Calculated properties

crystal  symmetry  case  method  mean density of states in a window of roughly ±0.4 eV centred on E_F [states/eV per atom]
Ag5Y2Mg  I4/mmm, tetragonal  neutral silver antisite on the magnesium site (Ag_Mg), 32-atom cell  HSE06  0.422